{"compound": "scheelite-type silver perrhenate", "system": "(001)-oriented surface, 11.6 Å thick", "method": "BLYP", "conduction band minimum below the vacuum level [eV]": 4.9}
{"compound": "antimony(III) sulfide", "space_group": "No. 12", "system": "freestanding sheet, 3L", "method": "SCAN", "conduction band minimum below the vacuum level [eV]": 4.9}
{"compound": "calcium zinc fluoride (CaZnF4)", "space_group": "No. 65", "system": "(010)-oriented surface, 10.6 Å thick", "method": "PBEsol", "conduction band minimum below the vacuum level [eV]": 3.3}
{"compound": "zincblende gallium(III) phosphide", "space_group": "No. 216", "system": "(110)-oriented surface, 21.1 Å thick", "method": "PBEsol", "conduction band minimum below the vacuum level [eV]": 4.3, "experiment": "electron affinity = 3.45 eV (single crystal, (110) face, cleaved surface, approximate preliminary value, photoemission)"}
{"compound": "zincblende aluminium phosphide", "system": "(110)-oriented surface, 15.6 Å thick", "method": "HSE06@PBE", "conduction band minimum below the vacuum level [eV]": 4.2}
{"compound": "Sn2GeSSe5", "space_group": "No. 8", "system": "freestanding sheet, 2L", "method": "r2SCAN", "remark": "doubtful", "conduction band minimum below the vacuum level [eV]": 5.6}
{"compound": "ScYN2", "system": "(11-20) film, about 8 Å thick, with Bi for the outermost Sc", "method": "PBEsol", "conduction band minimum below the vacuum level [eV]": 1.9}
{"compound": "Ga2TeSe", "space_group": "No. 156", "system": "freestanding sheet, 3L", "method": "PBE+D3(BJ)", "remark": "doubtful", "conduction band minimum below the vacuum level [eV]": 4.4}
{"compound": "zincblende SnGe", "system": "(110)-oriented surface, slab thickness 6.5 Å, H-passivated", "method": "PBEsol", "conduction band minimum below the vacuum level [eV]": 3.7}
{"compound": "Mo2SeSTe2", "system": "freestanding sheet", "method": "r2SCAN+rVV10", "remark": "doubtful", "conduction band minimum below the vacuum level [eV]": 4.6}
{"compound": "silver aluminium telluride", "space_group": "No. 122", "system": "(110)-oriented surface, 13.2 Å thick", "method": "SCAN", "conduction band minimum below the vacuum level [eV]": 3.9}
{"compound": "indium gallium telluride (InGaTe2)", "space_group": "No. 186", "system": "freestanding sheet, 1 monolayer", "method": "PBE+D3(BJ)", "remark": "doubtful", "conduction band minimum below the vacuum level [eV]": 3.9}
{"compound": "lonsdaleite (carbon)", "space_group": "No. 194", "system": "(10-11)-oriented surface, slab thickness 12.5 Å, H-passivated", "method": "PBE", "conduction band minimum below the vacuum level [eV]": 0.9}
{"compound": "GeSi4C", "space_group": "No. 8", "system": "(010)-oriented surface, 3.6 Å thick", "method": "PBEsol", "conduction band minimum below the vacuum level [eV]": 4.2}
{"compound": "Cd2PI", "space_group": "No. 156", "system": "(11-20)-oriented surface, 6.5 Å thick", "method": "PBE", "conduction band minimum below the vacuum level [eV]": 3.8}
{"compound": "gallium aluminum selenide (GaAlSe3)", "space_group": "No. 9", "system": "(010)-oriented surface, 10.3 Å thick", "method": "HSE06@PBE", "conduction band minimum below the vacuum level [eV]": 4.0}